Computed values

With r²SCAN, we obtain for Mn4Ni3CuAs4 (P-43m) a ΔE_f of -0.4 eV/atom.